{"formula": "MgCdTe2", "sg": "R3m, #160", "case": "(11-20) face, 7.0 Å thick", "xc": "LAK", "electron affinity [eV]": 3.39}